Calculated properties

- slab model of the monoclinic HfO2 (-111) surface (P21/c, free-standing, 6 cation layers), with 2 H2O taken up on each face, doped with 1 La for Hf and 1 interstitial H per 44 Å² cell, dopants in the middle layers: r2SCAN+rVV10 (remark: not checked against measurements) mean effective coordination number of La 6.6, mean bond length of La 2.357 Å, mean Bader charge of La 2.14 e, shortest distance from La to H 3.81 Å, mean change in the bond vectors far from the dopants 0.04 Å